With DFT-r2SCAN, we obtain for Fe2ZrSi2 (100) in I4/mmm (3.8 Å thick layer) a net magnetization of 0.72 Bohr magnetons per atom. Calculations on the (100) surface of LaZr2Ir2 in I4/mmm (4.5 Å film) with DFT-PBEsol yield an electron work function of 3.46 eV. With DFT-r2SCAN, we obtain for Rh8Ni (110) in I4/mmm (11.3 Å thick layer) an average DOS within approximately ±0.2 eV of the Fermi level of 1.576 states/eV per atom. With DFT-r2SCAN, we obtain for InVSe2 (11-20) in P-6m2 (8.2 Å thick layer) an average DOS within approximately ±0.2 eV of the Fermi level of 0.542 states/eV per atom. With DFT-r2SCAN, we obtain for a neutral Fe vacancy in Ba3RuFe2O9 in P-3m1 (30-atom cell, from the pure elements) (remark: doubtful) a formation energy E_f of 4.44 eV. With DFT-r2SCAN, we obtain for the point defect Zn_Ag^{0} in Y5AgZn2 in Fmmm (32-atom host supercell) an average DOS within approximately ±0.4 eV of the Fermi level of 1.030 states/eV per atom. With HISS, we obtain for the point defect V_Cu^{0} in PtNiCu2 in I4/mmm (32-atom host supercell) (remark: doubtful) a M_tot per cell of 7.723 μB. Calculations on Hf2Nb2CN2 (100) in Imm2 (11.0 Å thick layer) with HSE03 yield a theoretical energy gap of 0.00 eV. Calculations on ScVSb (001) in Pnma (12.6 Å thick layer) with DFT-r2SCAN yield an electron work function of 3.72 eV. With HSE03, we obtain for the point defect Ga_Mg in MgCuP in P6_3/mmc (5.56% Ga-doped) an average DOS within approximately ±0.4 eV of the Fermi level of 0.081 states/eV per atom. Calculations on a (001) film of Ni2PtF8 (about 8 Å thick (on the ordered crystal's own axes)) with AM05 (remark: not the ground state) yield a net magnetization of 0.36 Bohr magnetons per atom. Calculations on the point defect Co_In in thortveitite-type indium pyrosilicate (1 out of 6) with DFT-HSE06 yield a unit cell dimension a of 6.580 Å, a cell parameter along the b axis of 8.560 Å, a lattice constant c of 4.690 Å, an average distance from the dopant site to its 6 nearest neighbors of 2.031 Å and a change in average atomic volume of -2.370 %. With HSE06+D3(BJ), we obtain for the point defect Zn_Se (site 2 of 2) in 3R-indium(II) selenide (1 out of 14) a theoretical largest energy gap near the Fermi level of 0.496 eV and a theoretical HOMO-LUMO energy gap ΔE_HL of 0.000 eV. When undoped InSe (γ, R3m) is measured, the band gap is 1.29 eV. With DFT-r2SCAN, we obtain for Ir5Rh4 (001) in I4/mmm (3.8 Å thick layer) an avg. NN distance r_NN of 2.563 Å, a film thickness t from the outermost nuclear positions of 2.160 Å and a minimum atomic pair distance r_min of 2.541 Å. Calculations on RuNiSi in Pnma with r2SCAN+rVV10 yield a V/N of 11.8 Å³ per atom. With DFT-PBEsol, we obtain for the point defect V_O^{0} (site 1 of 4) in Ba2Ta5O9 in P4/mmm (32-atom host supercell) an average DOS within approximately ±0.4 eV of the Fermi level of 0.243 states/eV per atom.